LiMgGeNbO$_{6}$ (space group R3, #146) | PBEsol | cell volume per atom: 10.0 Å3/atom
GaIn$_{2}$Hf$_{3}$ (space group P6$_{3}$/mmc, #194) | r2SCAN | cell volume per atom: 21.3 Å3/atom
ReZrSi (space group P4/nmm, #129) | r2SCAN (remark: the magnetic order is undecided) | net magnetic moment μ: 0.10 μ_B/atom
Sb$_{2}$TeS$_{2}$ (space group R3m, #160) | HSE06 | calculated VBM–CBM gap: 0.87 eV
Bi$_{2}$PbAg$_{2}$Ba$_{4}$Te$_{6}$ (space group R-3m, #166) | r²SCAN+rVV10 | E$_{form}$: -1.16 eV/atom
LaSr (space group P-3, #147), no spin | r2SCAN | cell volume per atom: 46.7 Å3/atom
MgBaNa$_{2}$I$_{6}$ (space group R3, #146) | r2SCAN | net magnetic moment μ: 0.00 μ_B/atom
(1 0 1)-oriented CdHg$_{2}$F$_{6}$ surface (space group Cmce, #64) | r2SCAN | surface energy σ: 0.49 J/m^2